First-principles data

[PBEsol ΔSCF on r2SCAN geometries] indium(III) phosphide (InP), beryllium replacing indium neighboring a phosphorus vacancy, charge 0, atom: P with 1 Be at 2.14 Å and 3 In at 2.57 to 2.58 Å, 2.1 Å from the defect (remark: such values missed their lab check, which had only other elements; one k-point can split like atoms by about 0.3 eV): P 2p BE shift vs. pristine crystal = -0.09 eV